DFT results

Compound, Space group, System, Method, Result
Ga8As7P, F-43m, missing As atom (v_As), the study of a defect in DD-RSH-CAM (with r2SCAN's lattice and size correction), "DD-RSH-CAM depth of the deepest anion vacancy defect level, measured from the nearer of the VBM and CBM 0.07 eV"
HgCd2Se3, Cc, missing Se atom (v_Se), the study of a defect in DD-RSH-CAM (with r2SCAN+rVV10's lattice and size correction), "DD-RSH-CAM depth of the deepest anion vacancy defect level, measured from the nearer of the VBM and CBM 0.22 eV; donor ionisation energy EC − ED calculated with DD-RSH-CAM 0.22 eV"